r²SCAN predicts that Ir3Pt (P4/mmm) has a volume per atom of 14.5 Å³ per atom.
r²SCAN gives RaScF5 (Cmcm) a principal component of the electric field gradient at the radium site of -22.5 ×10²¹ V/m², an asymmetry parameter η of the Ra EFG tensor of 0.34, a principal component of the electric field gradient at the scandium site of 5.32 ×10²¹ V/m², an asymmetry parameter η of the Sc EFG tensor of 0.55, an unsigned quadrupole coupling constant (QCC) of Sc of 28.3 MHz and a Sc NQR frequency ν_NQR (highest line) of 5.87 MHz.